Simulation summary

Co2Ni3As2(010) surface (Ibam, #72), 11.0 Å film by r2SCAN => net magnetic moment 0.45 μB/atom
Zr2Nb2Fe4AsP3 (Pm, #6) by PET-OMat-S (machine-learned potential) => bulk modulus 208 GPa
CrNi7 (P-6m2, #187), Pd_Ni center (site 3 of 3), 1 in 21 by HISS (remark: doubtful: the cells may be in different spin or electronic states, so their differences needn't come from the stated change) => net spin moment of the cell 29.47 μB
Mg3Y2Co2(100) surface (Cmmm, #65), 3.7 Å film by HSE06 => net magnetic moment 0.32 μB/atom
Sr2HgGe(110) surface (Fm-3m, #225), 10.9 Å film by r2SCAN => ionization energy 2.86 eV
Ca2AsH(100) surface (P4/nmm, #129), 8.7 Å film by GW (G₀W₀@r2SCAN) => calculated band gap 2.85 eV
Ti2FeRh5B2 (P4/mbm, #127), Pd_Rh center (14-fold site), 1 in 20 by PBEsol => density of states within about 0.4 eV of the Fermi level 0.753 states/eV per atom, spin polarisation near the Fermi level -32.27 %, net spin moment of the cell 15.11 μB, largest spin moment on one atom 3.078 μB
LaZnAl(110) surface (C2/m, #12), 7.9 Å film by v2-sregTM => density of states within about 0.2 eV of the Fermi level 0.821 states/eV per atom
La4Zn2In (R-3m) by SevenNet-0 (machine-learned potential) => elastic constant C44 8.50 GPa, Poisson's ratio (Hill average) 0.379, longitudinal speed of sound in a polycrystal 2.771 km/s, transverse speed of sound in a polycrystal 1.222 km/s, elastic Debye temperature 130.4 K
PdAuO2 (P63/mmc, #194), In_Au center, 1 in 8 by r2SCAN+SOC => density of states within about 0.4 eV of the Fermi level 0.561 states/eV per atom
Co5CuAl6 (Cmmm, #65), Mn_Co center (site 3 of 3), 5% Mn by r2SCAN => density of states within about 0.4 eV of the Fermi level 0.400 states/eV per atom, spin polarisation near the Fermi level 17.82 %, largest spin moment on one atom 2.896 μB
Hf2TiNbN4 (R3m), (11-20) surface, 7.8 Å film by HISS => density of states within about 0.2 eV of the Fermi level 0.318 states/eV per atom